First-principles data

## Ta9VO25 (I-4), V vacancy, in the growth that favours it most
r²SCAN with HSE06 band edges results
remark: further charges may be stable
defect formation energy of the -3 charge state for E<sub>F</sub> at the valence band edge: 13.28 eV
defect formation energy of the -4 charge state for E<sub>F</sub> at the valence band edge: 16.04 eV
defect formation energy of the -5 charge state for E<sub>F</sub> at the valence band edge: 17.79 eV

## Nb6Ni16Si7 (Fm-3m), (111) surface, ending in 3 Nb over 3 Ni and, on the other side, ending in 3 Ni over Ni2Si4
r²SCAN results
average surface energy: 2.62 J/m²
mean surface stress (f<sub>xx</sub> + f<sub>yy</sub>)/2 (tension positive): 1.6 N/m

## monoclinic C<sub>10</sub>H<sub>12</sub>Br<sub>4</sub>N<sub>2</sub>Pb (#12), (111) surface plane, Br-terminated, with Br and 2 H beneath, from the bulk band edges
HSE results
conduction band minimum below the vacuum level: 4.93 eV

## Cu<sub>1.5</sub>Ag<sub>0.5</sub>O (#224), random solid solution
r²SCAN results
mixing energy: -8.3 meV per atom
mixing enthalpy interaction parameter: -0.067 eV per shared site
calculated density: 6.56 g cm⁻³
excess volume relative to Vegard's law: 0.2 %

## orthorhombic KNH<sub>2</sub>SO<sub>3</sub> (potassium amidosulfonate) (#57), (011) surface plane, H-terminated, with N, H (out of HO), O (out of HO), O, S, O and 2 K beneath
r²SCAN results
surface energy γ: 0.22 J/m²

## K6ZnBi5 (Pmmn), (001) surface, ending in K over 2 Bi and 2 K
r²SCAN+rVV10 results
surface energy γ: 0.30 J/m²

## monoclinic Ag2 S3 Te1 (#9), P<sub>S</sub> defect, site 4a at 0.28 0.13 0.64
HSE results
transition level ε(+2/+1) measured from the VBM: 0.09 eV
transition level ε(+2/+1) measured down from the CBM: 2.18 eV
transition level ε(+1/−1) measured from the VBM: 0.84 eV
transition level ε(+1/−1) measured down from the CBM: 1.43 eV

## triclinic C<sub>10</sub>H<sub>20</sub>CaN<sub>2</sub>O<sub>8</sub>S<sub>2</sub> (#2), (011) surface plane, O-terminated, with 2 H beneath, from the bulk band edges
r²SCAN+rVV10 results
E<sub>vac</sub> − E<sub>VBM</sub>: 7.03 eV

## triclinic palladium chromium oxide Pd<sub>2</sub>CrO<sub>6</sub> (#2), (01-1) surface plane, terminated by 3 O, with Pd<sub>2</sub>Cr beneath, from the bulk band edges
HSE results
E<sub>vac</sub> − E<sub>VBM</sub>: 8.78 eV

## hexagonal titanium palladium carbide Ti<sub>2</sub>PdC (#194), (10-10) surface plane, terminated by Pd (out of Ti<sub>2</sub>Pd), with 2 Ti (out of Ti<sub>2</sub>Pd) and 2 C beneath
r²SCAN results
perpendicular relaxation of the outermost palladium atoms away from the slab's central plane: -0.31 Å

## rhombohedral LN (#161), Li_Nb–Nb_Li double antisite, charge: 0
r²SCAN results
E<sub>f</sub> (close antisite pair): 1.86 eV

## monoclinic Cd1 Cu2 Ge1 Se3 Te1 (#8), (20-1) surface plane, Te-terminated, with 2 Cu beneath
r²SCAN+rVV10 results
electron work function: 5.45 eV

## Sc3MgRh2 (P4/mmm), (101) surface, ending in ScMg over Sc
r²SCAN results
electron work function: 3.35 eV

## melilite-type Ca<sub>2</sub>ZnSi<sub>2</sub>O<sub>7</sub>, (110) surface plane, terminated by half a layer of Zn, with 2 O beneath
r²SCAN results
perpendicular relaxation of the outermost zinc atoms away from the slab's central plane: -0.56 Å

## triclinic Ag3 Cu3 P2 S8 (#1), S<sub>i</sub> defect
HSE results
transition level ε(+1/0) measured from the VBM: 0.39 eV
donor ionization energy (+1/0): 1.95 eV
transition level ε(0/−2) measured from the VBM: 2.02 eV
transition level ε(0/−2) measured down from the CBM: 0.31 eV

## trigonal Al1 O6 Sb1 Sn1 (#163), Va<sub>Sb</sub> defect
r²SCAN with HSE06 band edges results
remark: further charges may be stable
E<sub>ZPL</sub> (hole capture, initial charge 0): 1.82 eV
structural relaxation energy after a defect of charge 0 captures a hole: 0.70 eV
luminescence band maximum for radiative capture of a hole by the defect with charge 0: 1.13 eV
photoluminescence linewidth at 300 K for recombination of a valence-band hole with the defect in charge state 0: 0.51 eV